DFT results

We ran r2SCAN on HSE06 geometries on the N_{As}–Va_{As} pair in GaAs (charge 0, spin 1/2, about C1 symmetry, nucleus: Ga with 3 As at 2.49 to 2.60 Å and 1 Ga at 2.90 Å, 4.12 Å from the atom with the most spin) (remark: this charge is never the stable one) and found that its net unpaired spin inside the atomic Voronoi polyhedron is 0.043 electrons.
When the Ga_{Si}–Va_{Si} pair in Si (charge 0, spin 1/2, about Cs symmetry, nucleus: Si with 4 Si at 2.35 to 2.36 Å, 3.83 Å from the atom with the most spin, mean of 2 alike) is calculated with PBEsol on HSE06 geometries, the net unpaired spin inside the atomic Voronoi polyhedron is 0.034 electrons.
We ran HSE06 on a F_{C} center in 4H-SiC (4H polytype, charge 0, spin 1/2, on the quasi-cubic site of C, about Cs symmetry, nucleus: Si with 4 C at 1.88 to 1.89 Å, 2.87 Å from the atom with the most spin, mean of 2 alike) and found that its net unpaired spin inside the atomic Voronoi polyhedron is 0.008 electrons, its l = 0 projected spin population in the atom's PAW sphere is 0.002 electrons and its p-projected spin magnetization within the atom's PAW sphere is 0.002 electrons.
When a C_{N} center in sinoite (Si2N2O) (charge 0, spin 1/2, about C1 symmetry, nucleus: Si with 1 O at 1.62 Å and 3 N at 1.71 to 1.73 Å, 4.42 Å from the atom with the most spin) is calculated with r2SCAN on HSE06 geometries, the net unpaired spin inside the atomic Voronoi polyhedron is 0.002 electrons.